InGaZnO$_4$ in a low-density amorphous state at 4.75 g/cm³, O atom (bonded to 2 In and 1 Ga at 1.82 to 2.11 Å) (the higher in coupling of 2 such), defect-free, quenched sample 5 by LAK on r²SCAN geometries (remark: such values missed their lab check; a learned potential made the glass) => quadrupole coupling C_Q of ¹⁷O 4.69 MHz